{"formula": "FeCo3", "sg": "Pm-3m", "case": "(111) surface, 8.0 Å film", "xc": "vdW-DF-cx", "work function φ [eV]": 4.93}
{"formula": "Si₃C (11-20) surface", "sg": "R3m, #160", "case": "9.9 Å thick layer", "xc": "DFT-PBEsol", "remark": "doubtful", "D(E) averaged from about 0.2 eV below to about 0.2 eV above E_F [states/eV per atom]": 0.336}